With GAM, we obtain for CsCl-type RhGa(110) surface (6.4 Å film) an electron work function of 4.54 eV.
With DFT (PBEsol), we obtain for zinc on the platinum site in RhPt3Al4 (R3) (1 in 12) a substitutional energy of 1.22 eV.
With DFT (PBEsol), we obtain for Y6Au5Sn (Cmmm) a frequency of the lowest Γ-point optical mode (negative values denote imaginary frequencies) of 17.10 cm⁻¹.
With MACE-MPA-0 (machine-learned potential), we obtain for W2Pt4Ni3 (C2/m) an E_form of -0.26 eV/atom.
With rSCAN, we obtain for CsPbI2Br (Cmc21) (remark: doubtful: it includes the strain energy of another functional's geometry) an enthalpy of mixing ΔH_mix from the Cmcm end members CsPbI3 and CsPbBr3 of 8.779 meV/atom.
Calculations on the (110) surface of BaAgSbSe3 (P21/m) (11.3 Å film) with hybrid DFT (HSE06) yield a computed energy band gap of 1.75 eV.
With PET-MAD-S 1.6 (machine-learned potential), we obtain for CsRbAgAuSSe (P1) an enthalpy of mixing ΔH_mix from the Amm2 end members CsRbAg2SSe and CsRbAu2SSe of -14.70 meV/atom.
Calculations on arsenic on the selenium site (site 2 of 3) in NiV2Se6 (C2/m) (1 in 18) with r2SCAN+D3(BJ) yield a substitutional energy of 1.15 eV.
With hybrid DFT (HSE06), we obtain for VFeMo6B8 (Cm) (remark: doubtful: it includes the strain energy of another functional's geometry) an E_form of -0.52 eV/atom.
Calculations on vanadium on the strontium site in Sr2SnO4 (strontium orthostannate) (Cmce) (8.33% V) with hybrid DFT (HSE06) yield a cell parameter a of 5.730 Å, a unit-cell parameter b of 12.48 Å, a c of 5.779 Å, a mean dopant-site bond length (CN = 8) of 2.645 Å and a change in cell volume per atom of -0.325 %.
With DFT (PBEsol), we obtain for ordered TaW0.5Mo1.5N2(110) surface (P4mm) (6.4 Å film) a computed energy band gap of 0.00 eV.
Calculations on MoPtPdNi(110) surface (P4mm) (7.7 Å film) with hybrid DFT (HSE06) yield a DOS within ~0.2 eV of EF of 0.630 states/eV per atom.
With PET-MAD-S 1.6 (machine-learned potential), we obtain for Ba3LaS4(010) surface (P2/c) (8.7 Å film) a surface formation energy of 0.62 J/m^2.
With r2SCAN-L, we obtain for a neutral C vacancy (next to 1 Hf and 5 Ta) in HfTa3C4 (Cmmm) (32-atom cell) a DOS within ~0.4 eV of EF of 0.281 states/eV per atom.
Calculations on Zr4ZnGaC2 (P-6m2) with DFT (r2SCAN) yield a cell parameter a of 3.323 Å, a c of 14.26 Å, a density ρ of 6.382 g/cm³, a mean nearest-neighbor separation of 2.473 Å and a shortest interatomic contact of 2.299 Å.
Calculations on Ta4W(100) surface (I4/m) (7.3 Å film) with GAM yield a surface formation energy of 3.73 J/m^2.
With DFT (r2SCAN), we obtain for Ta3B2 (P4/mbm) an E_form of -0.74 eV/atom.
Calculations on CaMg5P4(11-20) surface (P-3m1) (8.4 Å film) with hybrid DFT (HSE06) yield an electron affinity (EA) of 2.80 eV.
With DFT (PBEsol), we obtain for a neutral scandium monovacancy (9-fold site) in ordered ScVGe0.5Si0.5 (P4mm) (24-atom cell, from the pure elements) an energy of formation of 3.61 eV.
With PBEsol+D3(BJ)+U, we obtain for ordered Mg0.75Zn0.25O(100) surface (Imm2) (7.0 Å film) (remark: doubtful: it includes the strain energy of another functional's geometry) a surface formation energy of 1.62 J/m^2.
Calculations on ThOHCl (R-3m) with MACE-MPA-0+D3(BJ) (machine-learned potential) (remark: without LO-TO splitting) yield a highest optical phonon frequency at Γ of 1226 cm⁻¹.
With SOGGA, we obtain for ordered Rb0.25K0.75GaH (Pm) an enthalpy of mixing ΔH_mix from the R-3m end members KGaH and RbGaH of 1.405 meV/atom.
With DFT (PBEsol), we obtain for a neutral lanthanum monovacancy in LaIr3Ni2 (P6/mmm) (36-atom cell, from the pure elements) an energy of formation of 6.56 eV.
Calculations on Pd3NiZn2(010) surface (Cmmm) (6.3 Å film) with HISS yield a computed energy band gap of 0.00 eV.
Calculations on iron on the gallium site (site 5 of 5) in ordered Sc0.125Ga0.625Al0.25N (Cm) (1 in 10) with DFT (LDA) yield a M_tot per cell of 5 μB and a maximum local spin moment of 3.914 μB.
Calculations on indium on the aluminum site (site 6 of 9) in Pt4Cu2Al9 (P3m1) (1 in 27) with DFT (PBEsol) yield a substitutional energy of 0.78 eV.
Calculations on MnPdS2 (R-3m) with vdW-DF-C09 yield a magnetic moment per atom of 0.49 μB/atom.
Calculations on Y3Cu2(100) surface (Cmmm) (8.9 Å film) with MS0 (remark: doubtful: it includes the strain energy of another functional's geometry) yield a surface formation energy of 1.18 J/m^2.
Calculations on Na2NiSe2 (Cmc21) with DFT (r2SCAN) yield an average volume per atom of 21.2 Å³/atom.
With DFT (LDA), we obtain for a neutral Sr vacancy in SrLaRu2Ge2 (P4mm) (24-atom cell) a DOS within ~0.4 eV of EF of 0.566 states/eV per atom.
With DFT (PBEsol), we obtain for Tc2P3(100) surface (C2/m) (15.3 Å film) a surface formation energy of 1.41 J/m^2.
With DFT (r2SCAN), we obtain for Au2SnSb(11-20) surface (R-3m) (4.1 Å film) a mean nearest-neighbor separation of 2.708 Å, a film thickness (nucleus to nucleus) of 2.560 Å and a shortest interatomic contact of 2.701 Å.